compound  system  functional  remark  isotropic ¹⁷O hyperfine coupling [MHz]  principal ¹⁷O hyperfine value (smallest in size) [MHz]  principal ¹⁷O hyperfine value (middle in size) [MHz]  principal ¹⁷O hyperfine value (largest in size) [MHz]
amorphous indium gallium zinc oxide with an atomic ratio of In:Ga:Zn = 5:1:6  O atom (neighbours Zn at 2.02 Å (which has 4 O), Zn at 2.03 Å (4 O), In at 2.21 Å (6 O), In at 2.31 Å (5 O); 3.19 Å from the defect) at an O vacancy (charge +1; the missing O was bonded to 2 In and 2 Zn; nearest metals In at 2.0 Å, Zn at 2.0 Å, In at 2.5 Å, Zn at 2.7 Å and Zn at 3.1 Å)  HSE06 on r2SCAN geometries  not checked against measurements; a learned potential made the glass; it may ionize in a larger cell; this form is never the stable one in HSE06  -63.3  -57.3  -57.5  -75.1
amorphous indium gallium zinc oxide with an atomic ratio of In:Ga:Zn = 1:2:1  O atom (neighbours Ga at 1.86 Å (which has 4 O), Ga at 1.92 Å (4 O), Zn at 2.15 Å (4 O), In at 2.39 Å (5 O); 3.26 Å from the defect) at an O vacancy (charge +1; the missing O was bonded to 1 In, 1 Ga and 1 Zn; nearest metals Ga at 1.9 Å, Zn at 2.0 Å, In at 2.6 Å, In at 3.1 Å and Ga at 3.4 Å)  r2SCAN  not checked against measurements; a learned potential made the glass; this form is never the stable one in HSE06  -63.8  -55.2  -55.4  -80.9
amorphous indium gallium zinc oxide with an atomic ratio of In:Ga:Zn = 1:3:6  O atom (neighbours Ga at 1.82 Å (which has 4 O), Zn at 2.00 Å (5 O), In at 2.19 Å (5 O); 2.64 Å from the defect) at an O vacancy (charge +1; the missing O was bonded to 1 Ga and 2 Zn; nearest metals Zn at 1.7 Å, Ga at 1.7 Å, Zn at 2.3 Å, Zn at 2.6 Å and Ga at 3.3 Å)  HSE06 on r2SCAN geometries  not checked against measurements; a learned potential made the glass; this form is never the stable one in HSE06  -28.6  -19.9  -20.0  -46.0
amorphous Ga2O3  O atom (neighbours Ga at 1.83 Å (which has 3 O), Ga at 1.88 Å (5 O), Ga at 1.98 Å (5 O); 2.91 Å from the defect) at an O vacancy (charge +1; the missing O was bonded to 3 Ga; nearest metals Ga at 1.9 Å, Ga at 2.3 Å, Ga at 2.5 Å, Ga at 2.7 Å and Ga at 2.9 Å)  r2SCAN  not checked against measurements; a learned potential made the glass; the structure isn't a minimum in HSE06; this form is never the stable one in HSE06  -40.1  -27.0  -27.4  -65.7
a-InZnO (In:Zn = 1:5)  O atom (neighbours Zn at 1.93 Å (which has 4 O), Zn at 2.05 Å (4 O), In at 2.16 Å (6 O), In at 2.23 Å (6 O); 5.12 Å from the defect) at interstitial H (charge 0; as H on metal; nearest metals Zn at 1.7 Å, Zn at 1.7 Å, In at 2.8 Å, Zn at 3.0 Å and In at 3.0 Å)  LAK on r2SCAN geometries  a learned potential made the glass; the structure isn't a minimum in HSE06; this form is never the stable one in HSE06  -15.2  -2.0  -2.3  -41.4
a-InGaO (In:Ga = 1:5)  O atom (neighbours Ga at 1.89 Å (which has 3 O), Ga at 1.92 Å (4 O), In at 2.24 Å (6 O); 2.03 Å from the defect) at an O vacancy holding one H (charge 0; as H on metal; the missing O was bonded to 3 Ga; nearest metals Ga at 1.6 Å, Ga at 1.9 Å, Ga at 2.3 Å, Ga at 3.4 Å and Ga at 3.6 Å)  r2SCAN  not checked against measurements; a learned potential made the glass; this form is never the stable one in HSE06  -59.3  -45.6  -45.8  -86.5
amorphous indium gallium zinc oxide with an atomic ratio of In:Ga:Zn = 1:4:1  O atom (neighbours Ga at 1.87 Å (which has 4 O), Ga at 1.87 Å (3 O), Ga at 2.13 Å (5 O), In at 2.56 Å (6 O); 2.9 Å from the defect) at an O vacancy (charge +1; the missing O was bonded to 3 Ga and 1 Zn; nearest metals Ga at 1.7 Å, Ga at 2.0 Å, Ga at 2.4 Å, Zn at 2.6 Å and Ga at 3.6 Å)  HSE06 on r2SCAN geometries  not checked against measurements; a learned potential made the glass; this form is never the stable one in HSE06  -28.9  -17.9  -18.3  -50.4
a-GaZnO (Ga:Zn = 1:2)  O atom (neighbours Ga at 1.85 Å (which has 3 O), Ga at 1.86 Å (4 O), Ga at 1.94 Å (4 O); 1.86 Å from the defect) at an O vacancy (charge +1; the missing O was bonded to 3 Ga; nearest metals Ga at 1.6 Å, Ga at 1.9 Å, Ga at 2.4 Å, Zn at 3.5 Å and Zn at 3.7 Å)  r2SCAN  not checked against measurements; a learned potential made the glass; this form is never the stable one in HSE06  -74.0  -60.0  -61.0  -100
a-GaZnO (Ga:Zn = 1:1)  O atom (neighbours Ga at 1.83 Å (which has 4 O), Ga at 1.86 Å (4 O), Zn at 2.06 Å (4 O); 2.62 Å from the defect) at interstitial H (charge 0; as H on metal; nearest metals Zn at 1.7 Å, Zn at 2.0 Å, Ga at 3.0 Å, Ga at 3.1 Å and Ga at 3.1 Å)  LAK on r2SCAN geometries  a learned potential made the glass; this form is never the stable one in HSE06  -35.5  -20.1  -20.2  -66.2
amorphous InGaZnO4 quenched at 3 K/ps  O atom (neighbours Ga at 1.80 Å (which has 3 O), Ga at 1.87 Å (4 O), In at 2.37 Å (5 O); 2.24 Å from the defect) at an O vacancy (charge +1; the missing O was bonded to 2 In, 1 Ga and 1 Zn; nearest metals Ga at 1.6 Å, Zn at 2.0 Å, In at 2.1 Å, In at 2.5 Å and Zn at 3.3 Å)  r2SCAN  not checked against measurements; a learned potential made the glass; this form is never the stable one in HSE06  -37.0  -24.7  -25.1  -61.0
amorphous indium gallium zinc oxide with an atomic ratio of In:Ga:Zn = 1:1:2  O atom (neighbours Ga at 1.83 Å (which has 3 O), Zn at 2.01 Å (4 O), In at 2.23 Å (6 O), Zn at 2.50 Å (5 O); 2.92 Å from the defect) at an O vacancy (charge +1; the missing O was bonded to 1 Ga and 2 Zn; nearest metals Ga at 1.9 Å, Zn at 2.1 Å, Zn at 2.5 Å, Zn at 3.2 Å and Ga at 3.3 Å)  r2SCAN  not checked against measurements; a learned potential made the glass; this form is never the stable one in HSE06  -39.6  -29.6  -29.7  -59.5
amorphous In-Ga oxide (In:Ga = 1:1)  O atom (neighbours Ga at 1.87 Å (which has 4 O), Ga at 1.97 Å (5 O), In at 2.11 Å (3 O); 3.3 Å from the defect) at an O vacancy holding one H (charge 0; as H on metal; the missing O was bonded to 3 Ga; nearest metals Ga at 1.8 Å, In at 2.0 Å, Ga at 2.7 Å, Ga at 3.3 Å and Ga at 3.4 Å)  r2SCAN  not checked against measurements; a learned potential made the glass; this form is never the stable one in HSE06  -18.7  -6.2  -6.9  -42.9